Calculated properties

According to HSE06 with r2SCAN's spin-orbit shift, a bilayer with ZrNCl on top of Sb2Te3 has a calculated band gap of Sb2Te3 of 0.718 eV and a calculated band gap of ZrNCl of 2.88 eV.

According to r2SCAN+rVV10, MgAl2O4(100) with a HfSiS(001) overlayer has a d_min (film–substrate) of 2.11 Å.